Relaxed structures from a DFT study of these cases:
- H in place of one Ta atom 1.2 Å below the Si-terminated TaSi2(10-12) surface; H sits at the side of the vacancy
- H in place of one Ta atom 3.3 Å below the Si-terminated TaSi2(10-12) surface; H sits at the side of the vacancy
- H in place of one Ta atom 4.2 Å below the Si-terminated TaSi2(10-12) surface; H sits at the side of the vacancy

They can include metastable forms, forms that only their symmetry keeps from distorting, and reference structures, such as a clean host or a free molecule. Many lattices were held, and may come from another functional. Learned potentials proposed many of the starting structures, and made any amorphous part.

A slab (1 H, 52 Si and 23 Ta atoms), relaxed in rev-vdW-DF2 with the first 24 atoms held:
76
Lattice="9.6002 0 0 0 10.607 0 0 0 23.9" pbc="T T F"
Si 1.147 6.573 5.538
Si 5.947 6.573 5.538
Si 3.547 10.157 5.5
Si 8.347 10.157 5.5
Si 2.4 2.47 5.988
Si 7.2 2.47 5.988
Si 3.654 5.536 6.361
Si 8.454 5.536 6.361
Ta 1.2 9.047 6.38
Ta 6 9.047 6.38
Ta 0 1.433 6.81
Ta 4.8 1.433 6.81
Ta 1.2 4.425 7.24
Ta 6 4.425 7.24
Si 3.654 7.937 7.259
Si 8.454 7.937 7.259
Si 2.4 0.395 7.632
Si 7.2 0.395 7.632
Si 3.547 3.315 8.12
Si 8.347 3.315 8.12
Si 1.147 6.899 8.082
Si 5.947 6.899 8.082
Si 0 9.819 8.569
Si 4.8 9.819 8.569
Si 1.256 2.266 8.931
Si 6.057 2.266 8.922
Ta 3.59 5.794 8.979
Ta 8.399 5.791 8.99
Ta 2.394 8.762 9.415
Ta 7.19 8.778 9.406
Ta 3.595 1.161 9.82
Ta 8.399 1.152 9.817
Si 1.249 4.674 9.823
Si 6.053 4.668 9.83
Si 4.796 7.751 10.228
Si 0.006 7.763 10.259
Si 1.143 0.043 10.706
Si 5.93 0.059 10.698
Si 3.556 3.654 10.658
Si 8.334 3.65 10.69
Si 7.155 6.581 11.135
Si 2.38 6.603 11.17
Ta 6.011 2.549 11.528
Ta 1.204 2.549 11.551
Si 3.637 9.622 11.559
Si 8.43 9.638 11.554
Ta 0 5.553 11.946
Ta 4.805 5.548 11.969
Si 3.662 1.404 12.407
Si 8.491 1.458 12.419
Ta 5.991 8.526 12.426
Ta 1.128 8.518 12.553
Si 2.419 4.484 12.758
Si 7.247 4.479 12.929
Si 1.139 0.455 13.218
Si 5.938 0.395 13.264
Si 3.459 7.398 13.349
Si 8.248 7.362 13.314
Si 4.787 3.226 13.755
Si 9.538 3.506 13.802
Ta 3.588 9.899 14.124
Ta 8.358 9.912 14.091
Si 1.261 6.276 14.198
Si 5.964 6.464 14.175
Ta 2.406 2.327 14.452
Ta 7.201 2.275 14.48
Ta 3.609 5.209 14.931
Si 6.001 9.128 15.132
Si 0.052 1.313 15.336
Si 1.227 9.674 15.271
Si 4.909 1.199 15.371
Si 9.451 7.776 15.389
Si 6.032 4.393 15.452
Si 1.265 4.286 15.723
Si 4.148 7.674 15.698
H 7.255 3.479 16.084

A slab (1 H, 52 Si and 23 Ta atoms), relaxed in rev-vdW-DF2 with the first 24 atoms held:
76
Lattice="9.6002 0 0 0 10.607 0 0 0 23.9" pbc="T T F"
Si 1.147 6.573 5.538
Si 5.947 6.573 5.538
Si 3.547 10.157 5.5
Si 8.347 10.157 5.5
Si 2.4 2.47 5.988
Si 7.2 2.47 5.988
Si 3.654 5.536 6.361
Si 8.454 5.536 6.361
Ta 1.2 9.047 6.38
Ta 6 9.047 6.38
Ta 0 1.433 6.81
Ta 4.8 1.433 6.81
Ta 1.2 4.425 7.24
Ta 6 4.425 7.24
Si 3.654 7.937 7.259
Si 8.454 7.937 7.259
Si 2.4 0.395 7.632
Si 7.2 0.395 7.632
Si 3.547 3.315 8.12
Si 8.347 3.315 8.12
Si 1.147 6.899 8.082
Si 5.947 6.899 8.082
Si 0 9.819 8.569
Si 4.8 9.819 8.569
Si 1.254 2.264 8.933
Si 6.053 2.266 8.92
Ta 3.59 5.796 8.979
Ta 8.396 5.793 8.992
Ta 2.394 8.765 9.412
Ta 7.191 8.777 9.409
Ta 3.599 1.16 9.819
Ta 8.393 1.152 9.825
Si 1.25 4.675 9.82
Si 6.05 4.666 9.83
Si 4.801 7.756 10.232
Si 0.004 7.766 10.259
Si 1.139 0.04 10.708
Si 5.931 0.049 10.702
Si 3.555 3.654 10.656
Si 8.337 3.652 10.684
Si 7.154 6.585 11.142
Si 2.373 6.608 11.163
Ta 6.016 2.541 11.528
Ta 1.205 2.549 11.551
Si 3.635 9.629 11.556
Si 8.424 9.632 11.567
Ta 0.004 5.557 11.939
Ta 4.798 5.548 11.962
Si 3.674 1.416 12.405
Si 8.488 1.458 12.423
Ta 5.977 8.512 12.465
Ta 1.126 8.514 12.551
Si 2.414 4.478 12.751
Si 7.276 4.459 12.898
Si 1.142 0.452 13.217
Si 5.941 0.405 13.26
Si 3.46 7.401 13.324
Si 8.233 7.352 13.328
Si 4.805 3.275 13.742
Si 9.542 3.522 13.817
Ta 3.581 9.908 14.114
Ta 8.361 9.918 14.105
Si 1.278 6.252 14.204
Si 5.993 6.358 14.186
Ta 2.414 2.324 14.441
Ta 7.203 2.266 14.487
Ta 3.646 5.216 14.9
Si 6.003 9.241 15.181
Si 0.055 1.338 15.334
Si 1.231 9.679 15.27
Si 4.922 1.19 15.376
Si 9.471 7.771 15.378
Si 6.167 4.362 15.543
Si 4.2 7.701 15.637
Si 1.277 4.251 15.746
H 4.766 4.556 16.425

A slab (1 H, 52 Si and 23 Ta atoms), relaxed in rev-vdW-DF2 with the first 24 atoms held:
76
Lattice="9.6002 0 0 0 10.607 0 0 0 23.9" pbc="T T F"
Si 1.147 6.573 5.538
Si 5.947 6.573 5.538
Si 3.547 10.157 5.5
Si 8.347 10.157 5.5
Si 2.4 2.47 5.988
Si 7.2 2.47 5.988
Si 3.654 5.536 6.361
Si 8.454 5.536 6.361
Ta 1.2 9.047 6.38
Ta 6 9.047 6.38
Ta 0 1.433 6.81
Ta 4.8 1.433 6.81
Ta 1.2 4.425 7.24
Ta 6 4.425 7.24
Si 3.654 7.937 7.259
Si 8.454 7.937 7.259
Si 2.4 0.395 7.632
Si 7.2 0.395 7.632
Si 3.547 3.315 8.12
Si 8.347 3.315 8.12
Si 1.147 6.899 8.082
Si 5.947 6.899 8.082
Si 0 9.819 8.569
Si 4.8 9.819 8.569
Si 1.254 2.266 8.935
Si 6.056 2.264 8.92
Ta 3.59 5.795 8.978
Ta 8.398 5.792 8.993
Ta 2.395 8.763 9.413
Ta 7.191 8.779 9.407
Ta 3.598 1.161 9.821
Ta 8.398 1.152 9.821
Si 1.251 4.674 9.82
Si 6.057 4.668 9.829
Si 4.8 7.754 10.232
Si 0.005 7.765 10.264
Si 3.551 3.651 10.649
Si 1.139 0.041 10.711
Si 5.931 0.051 10.703
Si 8.326 3.656 10.688
Si 7.153 6.588 11.142
Si 2.373 6.61 11.161
Ta 6.016 2.546 11.521
Ta 1.201 2.555 11.565
Si 3.636 9.63 11.553
Si 8.427 9.625 11.562
Ta 4.793 5.547 11.95
Ta 0 5.555 11.931
Si 3.674 1.417 12.407
Si 8.477 1.449 12.415
Ta 5.977 8.518 12.462
Ta 1.127 8.519 12.565
Si 2.432 4.493 12.748
Si 7.259 4.472 12.949
Si 1.13 0.453 13.225
Si 5.943 0.412 13.262
Si 3.474 7.409 13.343
Si 8.206 7.324 13.35
Si 4.795 3.27 13.718
Si 9.532 3.508 13.77
Ta 3.579 9.915 14.107
Ta 8.355 9.904 14.098
Si 1.276 6.261 14.179
Si 6.002 6.337 14.164
Ta 2.412 2.299 14.469
Ta 7.21 2.273 14.481
Ta 3.658 5.232 14.893
Si 6.003 9.259 15.181
Si 1.232 9.678 15.285
Si 4.909 1.213 15.371
Si 0.046 1.307 15.357
Si 9.47 7.774 15.377
Si 5.959 4.202 15.647
Si 1.353 4.27 15.709
Si 4.254 7.683 15.651
H 0.354 4.464 16.816

A slab (1 H, 52 Si and 23 Ta atoms), relaxed in rev-vdW-DF2 with the first 24 atoms held:
76
Lattice="9.6002 0 0 0 10.607 0 0 0 23.9" pbc="T T F"
Si 1.147 6.573 5.538
Si 5.947 6.573 5.538
Si 3.547 10.157 5.5
Si 8.347 10.157 5.5
Si 2.4 2.47 5.988
Si 7.2 2.47 5.988
Si 3.654 5.536 6.361
Si 8.454 5.536 6.361
Ta 1.2 9.047 6.38
Ta 6 9.047 6.38
Ta 0 1.433 6.81
Ta 4.8 1.433 6.81
Ta 1.2 4.425 7.24
Ta 6 4.425 7.24
Si 3.654 7.937 7.259
Si 8.454 7.937 7.259
Si 2.4 0.395 7.632
Si 7.2 0.395 7.632
Si 3.547 3.315 8.12
Si 8.347 3.315 8.12
Si 1.147 6.899 8.082
Si 5.947 6.899 8.082
Si 0 9.819 8.569
Si 4.8 9.819 8.569
Si 1.25 2.263 8.927
Si 6.051 2.261 8.926
Ta 3.592 5.786 8.979
Ta 8.389 5.789 8.971
Ta 2.387 8.775 9.407
Ta 7.191 8.769 9.408
Ta 3.596 1.164 9.829
Ta 8.398 1.16 9.842
Si 1.247 4.675 9.821
Si 6.047 4.676 9.819
Si 9.587 7.745 10.227
Si 4.796 7.754 10.222
Si 1.114 0.05 10.701
Si 5.935 0.053 10.724
Si 3.538 3.645 10.689
Si 8.337 3.64 10.705
Si 2.373 6.577 11.141
Si 7.182 6.569 11.158
Ta 1.17 2.544 11.548
Ta 5.981 2.547 11.513
Si 3.67 9.641 11.553
Si 8.456 9.651 11.562
Ta 4.794 5.559 11.937
Ta 0.009 5.548 11.959
Si 3.657 1.45 12.419
Ta 1.193 8.514 12.421
Ta 5.984 8.538 12.417
Si 8.298 1.484 12.56
Si 2.395 4.477 12.794
Si 7.184 4.51 12.783
Si 1.171 0.383 13.227
Si 6.111 0.472 13.35
Si 3.519 7.396 13.275
Si 8.325 7.407 13.293
Si 4.899 3.219 13.841
Si 9.589 3.247 13.797
Si 6.018 6.421 14.149
Ta 3.542 9.865 14.116
Ta 8.41 9.873 14.141
Si 1.229 6.372 14.253
Ta 2.42 2.284 14.483
Ta 3.666 5.219 14.906
Ta 8.429 5.259 14.918
Si 1.237 9.008 15.092
Si 6.015 9.027 15.069
Si 4.827 1.151 15.286
Si 0.433 0.886 15.456
H 7.344 3.805 15.643
Si 1.214 4.346 15.72
Si 4.043 7.671 15.66
Si 8.943 7.651 15.688
Si 6.023 4.814 15.915

A slab (1 H, 52 Si and 23 Ta atoms), relaxed in rev-vdW-DF2 with the first 24 atoms held:
76
Lattice="9.6002 0 0 0 10.607 0 0 0 23.9" pbc="T T F"
Si 1.147 6.573 5.538
Si 5.947 6.573 5.538
Si 3.547 10.157 5.5
Si 8.347 10.157 5.5
Si 2.4 2.47 5.988
Si 7.2 2.47 5.988
Si 3.654 5.536 6.361
Si 8.454 5.536 6.361
Ta 1.2 9.047 6.38
Ta 6 9.047 6.38
Ta 0 1.433 6.81
Ta 4.8 1.433 6.81
Ta 1.2 4.425 7.24
Ta 6 4.425 7.24
Si 3.654 7.937 7.259
Si 8.454 7.937 7.259
Si 2.4 0.395 7.632
Si 7.2 0.395 7.632
Si 3.547 3.315 8.12
Si 8.347 3.315 8.12
Si 1.147 6.899 8.082
Si 5.947 6.899 8.082
Si 0 9.819 8.569
Si 4.8 9.819 8.569
Si 1.248 2.264 8.934
Si 6.05 2.26 8.924
Ta 3.589 5.786 8.981
Ta 8.39 5.789 8.967
Ta 2.387 8.775 9.409
Ta 7.191 8.771 9.41
Ta 3.598 1.163 9.831
Ta 8.395 1.157 9.84
Si 1.243 4.678 9.823
Si 6.046 4.678 9.817
Si 9.588 7.741 10.225
Si 4.794 7.754 10.219
Si 1.117 0.056 10.698
Si 5.934 0.053 10.724
Si 3.542 3.646 10.689
Si 8.332 3.641 10.702
Si 2.368 6.575 11.142
Si 7.191 6.567 11.161
Ta 5.988 2.544 11.507
Ta 1.159 2.549 11.559
Si 3.673 9.643 11.558
Si 8.457 9.643 11.565
Ta 4.797 5.571 11.934
Ta 0.006 5.529 11.977
Si 3.667 1.449 12.424
Ta 1.194 8.518 12.411
Ta 5.987 8.531 12.405
Si 8.305 1.467 12.529
Si 2.421 4.494 12.787
Si 7.144 4.536 12.781
Si 1.179 0.385 13.222
Si 3.521 7.407 13.273
Si 8.34 7.4 13.301
Si 6.109 0.461 13.359
Si 0.072 3.291 13.824
Si 4.93 3.219 13.851
Ta 3.537 9.877 14.131
Si 6.007 6.445 14.191
Ta 8.422 9.867 14.151
Si 1.226 6.396 14.26
Ta 2.43 2.31 14.485
H 8.326 3.289 14.827
Ta 3.666 5.231 14.903
Ta 8.417 5.247 14.929
Si 6.007 8.993 15.037
Si 1.228 8.936 15.073
Si 4.842 1.179 15.303
Si 0.528 0.818 15.481
Si 3.956 7.688 15.666
Si 8.858 7.66 15.713
Si 1.252 4.394 15.757
Si 6.03 4.635 15.8

A slab (1 H, 52 Si and 23 Ta atoms), relaxed in rev-vdW-DF2 with the first 24 atoms held:
76
Lattice="9.6002 0 0 0 10.607 0 0 0 23.9" pbc="T T F"
Si 1.147 6.573 5.538
Si 5.947 6.573 5.538
Si 3.547 10.157 5.5
Si 8.347 10.157 5.5
Si 2.4 2.47 5.988
Si 7.2 2.47 5.988
Si 3.654 5.536 6.361
Si 8.454 5.536 6.361
Ta 1.2 9.047 6.38
Ta 6 9.047 6.38
Ta 0 1.433 6.81
Ta 4.8 1.433 6.81
Ta 1.2 4.425 7.24
Ta 6 4.425 7.24
Si 3.654 7.937 7.259
Si 8.454 7.937 7.259
Si 2.4 0.395 7.632
Si 7.2 0.395 7.632
Si 3.547 3.315 8.12
Si 8.347 3.315 8.12
Si 1.147 6.899 8.082
Si 5.947 6.899 8.082
Si 0 9.819 8.569
Si 4.8 9.819 8.569
Si 1.252 2.264 8.932
Si 6.051 2.261 8.918
Ta 3.59 5.788 8.979
Ta 8.389 5.788 8.968
Ta 2.385 8.775 9.41
Ta 7.189 8.765 9.406
Ta 3.609 1.167 9.83
Ta 8.392 1.159 9.848
Si 1.241 4.676 9.82
Si 6.048 4.676 9.821
Si 4.794 7.748 10.215
Si 9.58 7.743 10.222
Si 5.94 0.044 10.719
Si 1.106 0.052 10.701
Si 8.329 3.639 10.713
Si 3.54 3.652 10.693
Si 2.37 6.567 11.141
Si 7.189 6.555 11.167
Ta 5.979 2.533 11.492
Ta 1.173 2.548 11.559
Si 3.665 9.634 11.554
Si 8.444 9.649 11.566
Ta 4.804 5.571 11.938
Ta 0.011 5.546 11.964
Si 3.652 1.433 12.416
Ta 1.181 8.513 12.401
Ta 5.973 8.524 12.398
Si 8.28 1.492 12.575
Si 2.399 4.496 12.791
Si 7.162 4.486 12.825
Si 1.156 0.387 13.215
Si 3.517 7.403 13.251
Si 8.332 7.393 13.31
Si 6.101 0.469 13.393
Si 9.57 3.268 13.798
Si 4.931 3.182 13.867
Ta 3.527 9.865 14.128
Ta 8.412 9.857 14.144
Si 5.993 6.441 14.212
Si 1.207 6.376 14.286
Ta 2.419 2.306 14.466
Ta 3.649 5.213 14.899
Ta 8.413 5.268 14.94
Si 1.213 8.91 15.049
Si 5.977 8.982 15.002
Si 4.788 1.191 15.325
Si 0.531 0.812 15.478
Si 1.189 4.327 15.729
Si 3.815 7.672 15.654
Si 8.817 7.651 15.724
Si 6.033 4.597 15.774
H 5.516 1.348 16.632

A slab (1 H, 52 Si and 23 Ta atoms), relaxed in rev-vdW-DF2 with the first 24 atoms held:
76
Lattice="9.6002 0 0 0 10.607 0 0 0 23.9" pbc="T T F"
Si 1.147 6.573 5.538
Si 5.947 6.573 5.538
Si 3.547 10.157 5.5
Si 8.347 10.157 5.5
Si 2.4 2.47 5.988
Si 7.2 2.47 5.988
Si 3.654 5.536 6.361
Si 8.454 5.536 6.361
Ta 1.2 9.047 6.38
Ta 6 9.047 6.38
Ta 0 1.433 6.81
Ta 4.8 1.433 6.81
Ta 1.2 4.425 7.24
Ta 6 4.425 7.24
Si 3.654 7.937 7.259
Si 8.454 7.937 7.259
Si 2.4 0.395 7.632
Si 7.2 0.395 7.632
Si 3.547 3.315 8.12
Si 8.347 3.315 8.12
Si 1.147 6.899 8.082
Si 5.947 6.899 8.082
Si 0 9.819 8.569
Si 4.8 9.819 8.569
Si 6.045 2.244 8.944
Si 1.252 2.26 8.929
Ta 3.586 5.786 8.966
Ta 8.376 5.788 8.987
Ta 2.407 8.757 9.434
Ta 7.196 8.773 9.378
Ta 3.598 1.153 9.839
Ta 8.407 1.168 9.82
Si 1.229 4.666 9.824
Si 6.049 4.659 9.836
Si 9.566 7.759 10.22
Si 4.871 7.741 10.252
Si 1.129 0.047 10.73
Si 3.532 3.653 10.685
Si 8.333 3.655 10.682
Si 5.928 10.595 10.759
Si 2.348 6.551 11.129
Si 7.09 6.698 11.137
Ta 1.194 2.541 11.536
Si 8.431 9.649 11.547
Ta 6 2.51 11.56
Si 3.694 9.657 11.573
Ta 4.766 5.561 11.964
Ta 9.557 5.569 11.965
Si 3.634 1.438 12.431
Si 8.452 1.434 12.415
H 4.781 7.405 12.367
Ta 1.183 8.513 12.405
Si 2.339 4.51 12.792
Si 7.162 4.503 12.766
Si 5.972 0.266 13.338
Si 1.166 0.354 13.322
Si 8.252 7.432 13.269
Si 3.337 7.348 13.356
Si 4.779 3.277 13.794
Si 9.58 3.263 13.794
Ta 8.373 9.877 14.116
Ta 3.528 9.872 14.156
Si 5.969 6.304 14.309
Si 1.124 6.433 14.311
Ta 2.375 2.303 14.487
Ta 7.168 2.304 14.462
Si 6.025 8.747 14.56
Ta 3.579 5.241 14.928
Ta 8.376 5.246 14.888
Si 1.172 8.904 15.086
Si 0.038 1.236 15.319
Si 4.841 1.282 15.286
Si 3.966 7.719 15.642
Si 5.951 4.299 15.735
Si 1.148 4.359 15.689
Si 8.719 7.689 15.679

A slab (1 H, 52 Si and 23 Ta atoms), relaxed in rev-vdW-DF2 with the first 24 atoms held:
76
Lattice="9.6002 0 0 0 10.607 0 0 0 23.9" pbc="T T F"
Si 1.147 6.573 5.538
Si 5.947 6.573 5.538
Si 3.547 10.157 5.5
Si 8.347 10.157 5.5
Si 2.4 2.47 5.988
Si 7.2 2.47 5.988
Si 3.654 5.536 6.361
Si 8.454 5.536 6.361
Ta 1.2 9.047 6.38
Ta 6 9.047 6.38
Ta 0 1.433 6.81
Ta 4.8 1.433 6.81
Ta 1.2 4.425 7.24
Ta 6 4.425 7.24
Si 3.654 7.937 7.259
Si 8.454 7.937 7.259
Si 2.4 0.395 7.632
Si 7.2 0.395 7.632
Si 3.547 3.315 8.12
Si 8.347 3.315 8.12
Si 1.147 6.899 8.082
Si 5.947 6.899 8.082
Si 0 9.819 8.569
Si 4.8 9.819 8.569
Si 6.046 2.237 8.943
Si 1.251 2.267 8.93
Ta 3.584 5.783 8.961
Ta 8.374 5.791 8.992
Ta 2.408 8.761 9.426
Ta 7.21 8.769 9.415
Ta 3.601 1.155 9.835
Ta 8.409 1.165 9.823
Si 6.027 4.638 9.811
Si 1.232 4.675 9.825
Si 0.008 7.75 10.196
Si 4.835 7.706 10.328
Si 1.167 0.062 10.721
Si 3.523 3.646 10.68
Si 8.332 3.654 10.683
Si 5.909 0.009 10.751
Si 2.381 6.564 11.146
Si 7.075 6.584 11.156
H 7.191 8.375 11.255
Ta 1.189 2.55 11.54
Si 8.529 9.724 11.549
Ta 5.994 2.521 11.559
Si 3.712 9.637 11.571
Ta 4.776 5.512 11.946
Ta 9.55 5.584 11.963
Si 3.633 1.44 12.427
Si 8.444 1.469 12.421
Ta 1.17 8.516 12.398
Si 2.347 4.52 12.788
Si 7.169 4.484 12.792
Si 5.976 0.261 13.329
Si 1.171 0.354 13.329
Si 3.51 7.404 13.251
Si 8.284 7.416 13.321
Si 4.782 3.277 13.792
Si 9.59 3.27 13.811
Ta 3.53 9.873 14.146
Ta 8.374 9.874 14.121
Si 5.96 6.328 14.264
Si 1.169 6.445 14.286
Ta 2.381 2.309 14.487
Ta 7.17 2.298 14.474
Si 5.994 8.73 14.53
Ta 8.384 5.249 14.902
Ta 3.582 5.253 14.913
Si 1.183 8.847 15.064
Si 0.041 1.231 15.321
Si 4.836 1.285 15.278
Si 3.817 7.725 15.639
Si 5.949 4.324 15.722
Si 1.167 4.378 15.689
Si 8.703 7.692 15.71

A slab (1 H, 52 Si and 23 Ta atoms), relaxed in rev-vdW-DF2 with the first 24 atoms held:
76
Lattice="9.6002 0 0 0 10.607 0 0 0 23.9" pbc="T T F"
Si 1.147 6.573 5.538
Si 5.947 6.573 5.538
Si 3.547 10.157 5.5
Si 8.347 10.157 5.5
Si 2.4 2.47 5.988
Si 7.2 2.47 5.988
Si 3.654 5.536 6.361
Si 8.454 5.536 6.361
Ta 1.2 9.047 6.38
Ta 6 9.047 6.38
Ta 0 1.433 6.81
Ta 4.8 1.433 6.81
Ta 1.2 4.425 7.24
Ta 6 4.425 7.24
Si 3.654 7.937 7.259
Si 8.454 7.937 7.259
Si 2.4 0.395 7.632
Si 7.2 0.395 7.632
Si 3.547 3.315 8.12
Si 8.347 3.315 8.12
Si 1.147 6.899 8.082
Si 5.947 6.899 8.082
Si 0 9.819 8.569
Si 4.8 9.819 8.569
Si 1.256 2.269 8.932
Ta 3.585 5.795 8.967
Ta 8.377 5.77 8.981
Si 6.005 2.212 9.079
Ta 2.384 8.77 9.402
Ta 7.183 8.778 9.396
Ta 8.425 1.14 9.803
Ta 3.602 1.172 9.828
Si 1.243 4.66 9.826
Si 6.036 4.632 9.856
Si 4.792 7.77 10.193
Si 9.575 7.756 10.201
Si 1.139 0.058 10.721
Si 5.991 0.186 10.694
Si 8.27 3.623 10.694
Si 3.58 3.657 10.689
Si 2.36 6.585 11.132
Si 7.165 6.596 11.131
Ta 1.186 2.564 11.541
Si 8.435 9.646 11.539
Si 3.654 9.655 11.529
Ta 4.785 5.62 11.958
Ta 9.573 5.559 11.961
Si 8.539 1.396 12.424
Si 3.593 1.452 12.377
Ta 1.169 8.519 12.39
Ta 5.974 8.564 12.376
H 6.728 1.934 12.73
Si 2.383 4.546 12.755
Si 7.097 4.451 12.759
Si 1.187 0.363 13.342
Si 3.508 7.435 13.262
Si 8.309 7.419 13.259
Si 6.017 0.229 13.583
Si 4.856 3.427 13.616
Si 9.587 3.336 13.753
Ta 3.57 9.895 14.089
Ta 8.406 9.872 14.135
Si 5.996 6.443 14.263
Si 1.178 6.451 14.283
Ta 7.194 2.33 14.442
Ta 2.402 2.378 14.431
Ta 3.592 5.279 14.91
Ta 8.385 5.28 14.901
Si 1.219 8.889 15.034
Si 6.021 8.821 15.07
Si 4.79 1.474 15.235
Si 0.049 1.341 15.3
Si 1.171 4.372 15.686
Si 5.943 4.361 15.678
Si 3.826 7.717 15.667
Si 8.677 7.696 15.666
